When the (110) surface of Y8Zn2In in C2/m (14.4 Å film) is calculated with DFT-LDA, the vacuum work function is 2.20 eV.